Calculated properties

* orthorhombic LaTiO$_{3}$ (space group Pnma, No. 62): optPBE-vdW (remark: doubtful: it includes the strain energy of another functional's geometry) energy of formation -3.49 eV/atom
* Sc4TiN4 (space group I4/m): DFT (r2SCAN) energy of formation -1.90 eV/atom
* PbMn$_{2}$O$_{6}$ (space group P$\bar{3}$1m, No. 162): DFT (r2SCAN) (remark: not the ground state) energy of formation -1.70 eV/atom
* Sn$_{2}$O$_{3}$ (space group R$\bar{3}$, No. 148): LAK (remark: doubtful: it includes the strain energy of another functional's geometry) energy of formation -1.73 eV/atom
* Zr$_{3}$VTe$_{8}$ (space group R$\bar{3}$m, No. 166), nanosheet, 1-layer: HSE06+D3(BJ) (remark: doubtful: it includes the strain energy of another functional's geometry) energy of formation -0.69 eV/atom
* Zr$_{3}$TaSe$_{7}$Te (space group Cm, No. 8), nanosheet, 1-layer: r2SCAN+D3(BJ) energy of formation -1.23 eV/atom
* Ag$_{3}$SiTe$_{4}$ (space group Pmn2$_{1}$, No. 31): DFT (PBEsol) energy of formation -0.02 eV/atom
* Ti$_{2}$Pd$_{3}$ (space group Cmcm, No. 63): SevenNet-0 (machine-learned potential) energy of formation -0.63 eV/atom